Computed values

According to r2SCAN, Nb4SnC2S (P-6m2) has a small-sphere absorption in water over the 400–700 nm range of 18 μm²/μm³ and a small-sphere absorption in water over the 700–1350 nm range of 4.0 μm²/μm³. According to r2SCAN, Fe3Co (Imma) has a saturation magnetic polarisation J_s of 2.49 T and a degree of spin polarisation at the Fermi energy of -21 %. In the lab, Fe3Co (phase not stated) shows a saturation magnetisation of 2.504 T (298 K). According to r2SCAN+rVV10, Rb2PdBi2 (Cmcm) has a Rb 4p PDOS per atom integrated over occupied states of 6.0, a centroid of the occupied Rb 4p PDOS (E_VBM = 0) of -11.97 eV, a Pd 4d PDOS per atom integrated over occupied states of 9.4, a centroid of the occupied Pd 4d PDOS (E_VBM = 0) of -2.02 eV, a Bi 6s PDOS per atom integrated over occupied states of 1.8 and a centroid of the occupied Bi 6s PDOS (E_VBM = 0) of -10.16 eV. According to r2SCAN, Ag8In3 (C2/m) has an enthalpy of formation of 0.0 eV per atom.